Calculations on NiGeF4 in Pmn21 with r2SCAN+U (remark: has imaginary modes; without LO-TO splitting) yield a highest zone-center phonon frequency of 557 cm-1.
Calculations on SrPbGeO4 in P212121 with DFT (r2SCAN) (remark: without LO-TO splitting) yield a highest zone-center phonon frequency of 790 cm-1.